Calculated properties

[DFT-r2SCAN] Hf4InGaN2 (hafnium indium gallium nitride) (space group P-6m2), sulfur incorporated on the nitrogen sublattice, 1 in every 8 substituted: electronic DOS in a window of about ±0.4 eV centered on the Fermi energy = 0.326 states/eV per atom
[r2SCAN+SOC] BaIn2Sb (space group P4mm), neutral Sb vacancy, 32-atom cell: electronic DOS in a window of about ±0.4 eV centered on the Fermi energy = 0.330 states/eV per atom
[DFT-r2SCAN] La3Sn4Bi (space group I4/mcm), Ge substituting for Bi, 1 in 4: electronic DOS in a window of about ±0.4 eV centered on the Fermi energy = 0.518 states/eV per atom
[DFT-r2SCAN] KRbLiHgF6 (space group F-43m): electronic DOS in a window of about ±0.4 eV centered on the Fermi energy = 0.455 states/eV per atom
[DFT-PBEsol] Ti-Cu-Al compound TiCu2Al (space group P2/m), neutral missing titanium atom, periodic cell with 36 atoms: electronic DOS in a window of about ±0.4 eV centered on the Fermi energy = 0.746 states/eV per atom
[DFT-PBEsol] Ta-Pd-Ga compound TaPd9Ga2 (space group P4/mmm), neutral antisite gallium on the tantalum sublattice, periodic cell with 48 atoms: electronic DOS in a window of about ±0.4 eV centered on the Fermi energy = 0.574 states/eV per atom
[DFT-PBEsol] Cs2ZnCl5 (space group P4/mmm): electronic DOS in a window of about ±0.4 eV centered on the Fermi energy = 1.068 states/eV per atom
[r2SCAN+SOC] Ni5SnGe (space group P4/mmm), Si substituting for Ge, 1 in 4 (remark: doubtful: the average over energy may be far from the value at the Fermi level itself, and can even change the other way): electronic DOS in a window of about ±0.4 eV centered on the Fermi energy = 0.436 states/eV per atom